amorphous oxide of Ga and Zn in the atomic ratio 5:1, O atom (bonded to 2 Ga and 1 Zn; 3.30 Å from the defect) at an O vacancy (charge +2; the missing O was bonded to 3 Ga; nearest metals Ga at 2.0 Å, Ga at 2.2 Å, Ga at 2.2 Å, Ga at 3.1 Å and Ga at 3.6 Å) / LAK on r2SCAN geometries (remark: such values missed their lab check; a learned potential made the glass) / quadrupole coupling C_Q of ¹⁷O: 5.52 MHz
six-coordinate site of α-AlF₃(011̄2), reaction Al* + 3 F* + 2 HCOOH(g) → Al vacancy + AlF(HCOO)2(g) + 2 HF(g) at a top Al atom (originally bonded to 6 F), A = 1.92 nm² per surface cell / r2SCAN+rVV10 (remark: this method missed its lab check on which materials etch) / overall reaction energy per atom removed: 5.52 eV
m-zirconium dioxide, substitutional Fe on the Zr site (FeZr), spin magnetic moments of 4 and 5 μB in charge states 0 and -1, respectively / HISS (remark: the spin is unsure; such barriers missed their lab check, and real ones can be far lower) / classical capture barrier from the configuration-coordinate curves (electron capture at charge 0): 2.09 eV
pristine Ti(0001) surface, etch step CH3Cl(g) → CH3 (on 3 Ti) + Cl (on 3 Ti) (CH3Cl breaking its C-Cl bond), A = 1.19 nm² per surface cell / r2SCAN+rVV10 (remark: r2SCAN+rVV10's magnetism here may be an artefact) / zero-point correction to the adsorption energy before reaction: 0.02 eV / zero-point correction to the reaction energy (from the separated reactants to the product): -0.05 eV
the reaction MoBr4* → MoBr3* + Br* on Si-terminated tetragonal MoSi2(112) precovered with 6.5 Br per nm², 1.24 nm² cell / rev-vdW-DF2 (remark: this method missed its lab check on clean surfaces' barriers; the surface itself rearranges; the layer has a lower arrangement that the search missed; the saddle has no imaginary mode on a rigid slab; the layer rearranges into a higher form than its reference, and a lower one may exist; getting through the layer probably has a higher barrier) / activation barrier from the adsorbed reactant: 1.45 eV
the aqueous half-reaction [WF5(H2O)] + e⁻ ⇌ [WF5(H2O)]⁻ / r2SCAN-D4/SMD//B3LYP-D4 with 12 explicit outer waters (remark: the method's mean absolute error on like measurements is 0.30 V; a species often fell apart among outer waters) / standard reduction potential vs SHE: -0.42 V
reaction Ni(acac)2* → Ni(CH3C(O)CHC(CH2)O)(acac)* + H* on Ni/Si-terminated NiSi(010) (axes b < a < c), acac: acetylacetonate / harmonic transition-state theory on optB88-vdW//rev-vdW-DF2 (remark: the same calculation in rev-vdW-DF2 missed its lab check on barriers; the barrier may be far too high, as the path may not begin at the reactant's lowest pose) / log10 of the forward rate constant in s⁻¹ (200 °C): 4.0 / log10 of the forward rate constant in s⁻¹ (300 °C): 5.7 / log10 of the forward rate constant in s⁻¹ (400 °C): 6.9 / log10 of the backward rate constant in s⁻¹ (300 °C, per site at unit coverages): -0.1 / log10 of the reaction probability per collision from the gas (300 °C): 0.0
initially pristine α-MoO₃(010) with HCl adsorbed at 5.4 nm⁻², A = 1.29 nm² per surface cell / RPBE//r2SCAN+rVV10 (remark: a rebuilt layer, which a real surface needn't reach; the slab may be too thin) / shift of the vacuum level from the unmodified surface (against the potential deep in the slab): -0.40 eV